DFT results

HfTe [I41md] / HSE06 (remark: doubtful: it includes the strain energy of another functional's geometry) / formation energy -0.81 eV atom⁻¹
Ti2VC3 [P4/mmm, #123] / r2SCAN+SOC / formation energy -0.88 eV atom⁻¹
Cs2Ca2SbBi [P4mm, #99] / PBEsol+D3(BJ) / formation energy -0.82 eV atom⁻¹
KICl2 [R-3m] / PET-OMat-S (machine-learned potential) / formation energy -1.22 eV atom⁻¹
PtNO2F6 [Cmmm, #65] / TM (remark: doubtful: it includes the strain energy of another functional's geometry) / formation energy -0.98 eV atom⁻¹
Pb3HgSe2Te2 [R-3m, #166] / PET-OMAD-S (machine-learned potential) / formation energy -0.32 eV atom⁻¹
CsAuC2 [P4/mmm, #123] / r2SCAN / formation energy 0.05 eV atom⁻¹
Sr4PbTe5 [I4/m, #87] / optB88-vdW (remark: doubtful: it includes the strain energy of another functional's geometry) / formation energy -1.66 eV atom⁻¹
BaCuAgO2 [C2/c, #15] / HSE06 / formation energy -1.29 eV atom⁻¹
HfSn2Se6 [C2/m, #12] / rVV10 / formation energy -0.59 eV atom⁻¹
V3PtS3Se5 [P3m1] / LDA (remark: doubtful: it includes the strain energy of another functional's geometry) / formation energy -0.73 eV atom⁻¹
Pd2AlSn3 [Pn-3m] / vdW-DF-cx (remark: doubtful: it includes the strain energy of another functional's geometry) / formation energy -0.38 eV atom⁻¹